Simulation summary

| Crystal | Space group | System | Functional | Result |
|---|---|---|---|---|
| tetragonal technetium aluminum germanide (TcAlGe) | #139 | - | r2SCAN meta-GGA | density 6.77 g/cm³; energy above competing phases 321 meV/atom; cohesive energy 4.71 eV/atom; states at Fermi level 0.45 per eV per atom |
| cubic gadolinium indium oxide (Gd3In5O12) | #230 | - | BEEF-vdW | formation energy -2.23 eV per atom |
| hexagonal MnCu4In intermetallic | #186 | (10-10) surface plane | r2SCAN meta-GGA | adsorption energy of H by r2SCAN -0.28 eV; adsorption energy of CH3 by r2SCAN 0.62 eV; adsorption energy of H less that of CH3 by r2SCAN -0.89 eV |
| triclinic scandium hafnium oxide (Sc4Hf3O12) | #2 | substitutional rhodium on the hafnium site | r2SCAN, against HSE06's band edges | defect's donor level, below the conduction-band bottom 4.38 eV; defect's acceptor level, above the valence-band top 2.37 eV; defect's deepest level, from the nearer band edge 2.37 eV |